Simulation summary

1. HCl on α-quartz SiO2(0001) with 9.7 F per nm², associative (non-dissociative) adsorption at 0.70 nm⁻²: CCSD(T)-corrected RPA+rSE//r2SCAN+rVV10 (remark: not checked against measurements) adsorption energy E_ads (negative = exothermic) -0.17 eV
2. HZO (HfZrO4) (#65), Zr-site Ta (Ta_Zr): r2SCAN meta-GGA (remark: the spin is unsure) unpaired-electron count n_unp at a net charge of +1 0.0, unpaired-electron count n_unp at a net charge of 0 1, μ_Ta in the PAW sphere at defect charge state q = 0 0.64 μB
3. excess Mo atom in non-crystalline Ta36Si14N50, relaxed from the largest voids, site-averaged: PBEsol on r2SCAN geometries (remark: not checked against measurements; a learned potential made the glass; the glass settled further at some sites) solution energy relative to bulk Mo 0.27 eV
4. clean Mo(110), reaction Hf(NMe2)4 → C8H23HfN4* + H* (by C-H scission; Hf(NMe2)4 = tetrakis(dimethylamido)hafnium) at a full inhibitor layer of pyridine (bound by pyridine → C5H4N* + ½ H2; 4.6 per nm²), less one molecule per cell,, 1.54 nm² supercell, gas pressure 10 Pa: transition-state theory on r2SCAN+rVV10 (remark: not checked against measurements; assumes that the H is carried off; with estimated vibrations) log10 of the site-normalized net reaction rate in s⁻¹ at 150 °C, with competing channels neglected -7.8, log10 of the site-normalized net reaction rate in s⁻¹ at 250 °C, with competing channels neglected -7.5, log10 of the site-normalized net reaction rate in s⁻¹ at 350 °C, with competing channels neglected -7.2
5. otherwise H-terminated Si(001)-(2×1), reaction Si2H6(g) → SiH3* + SiH3* (dissociative adsorption; SiH3 goes to the As atom and SiH3 to the Si atom) at the two atoms of one dimer (bare Si and bare As), 2.36 nm² simulation cell: HSE06-D3(BJ)//r2SCAN+rVV10 with a CCSD(T) cluster correction (remark: not checked against measurements) ΔE_ads before reaction (negative if bound) -0.41 eV
6. aqueous-phase B–O bond scission by H2O, assisted by NH3, in the B(OH)2–OSi(OH)3 cluster model of borosilicate glass, 3 additional explicit water molecules, 1 M etchant, associative mechanism: ωB97M-V/C-PCM//B3LYP-D4 (remark: this method missed its lab check) maximum Gibbs energy rise from the reactants or any minimum to a later transition state at 25 °C 46.5 kJ mol⁻¹, log10 of the per-bond transition state theory rate in s⁻¹ at 25 °C in 1 M etchant 4.6
7. Au substituting for Mo in free-standing monolayer 2H-MoSe2: rev-vdW-DF2 (remark: a lower bound, as the guest's own compounds aren't counted; not checked against measurements) E_form of the neutral defect, Mo-rich, Au reference: fcc bulk 5.53 eV, E_form of the neutral defect, Se-rich, Au reference: fcc bulk 3.68 eV
8. GaN (P63mc), Ti on Ga's site at the threading screw (c-type) dislocation, Burgers vector [0001], line along [0001], lowest core structure found, one defect per 10.4 Å of line: r2SCAN meta-GGA (remark: not checked against measurements) charge transition level ε(+1/0) at the dislocation core, relative to the bulk VBM 2.19 eV
9. gas-phase reaction BiH2(NEtMe) → BiH + HNEtMe: r2SCAN-D4//PBE0-D3(BJ) (remark: not checked against measurements; spin-orbit coupling is treated only roughly) reaction enthalpy at 298 K -21.4 kJ mol⁻¹
10. zirconium diboride (ZrB2) (#191), AlB2 prototype, fully relaxed shear in the (11-22)[11-2-3] slip system: r2SCAN meta-GGA length of the most stretched B–B bond at 17.5% shear strain 1.976 Å
11. the gas-phase ion-pair formation e⁻ + HfFCl → HfCl⁺ + F⁻ + e⁻: ωB97M-V//ωB97X-D3(BJ) (remark: not checked against measurements; spin-contaminated) 0 K thermochemical threshold energy 10.46 eV
12. β-Si3N4(0001) surface with 6.0 NH2 and 6.0 NH groups per nm², Cl atom (bonded to Ge; Cl-Ge 2.37 Å; one of 2 alike) of intact adsorbed GeCl4, adsorbed at a surface density of 0.67 × 10¹⁴ per cm²: HSE06 ΔSCF on r2SCAN+rVV10 geometries (remark: not checked against measurements; a bond of the surface opens) Cl 2p3/2 core-level shift (CLS) from the line of Cl bound to Ge in gas-phase GeCl4 -5.00 eV